Ca2MgCd2 (I4/mmm); r²SCAN, from the optical spectrum; Drude plasma frequency: 4.68 eV